| Compound | Symmetry | Functional | Formation energy [eV per atom] |
|---|---|---|---|
| Y2Ge3O9 | P6_3/m, hexagonal | r2SCAN | -2.53 |